Calculated properties

compound; system; theory; remark; ionisation energy (from the bulk band edge, polarization's positive face) [eV]; ionisation energy (from the bulk band edge, polarization's negative face) [eV]
a free-standing (011) film of 6 cation layers cut from polar orthorhombic (Pca21) HfO2; polar axis c, 1×2 cell, with 1 × (O²⁻ added on the positive face and O²⁻ taken off on the negative face) per 74 Å² cell; one-shot HSE06 on r²SCAN+rVV10 orbitals and geometries; "this method missed its lab check; the k-mesh can miss a band edge"; 7.06; 7.71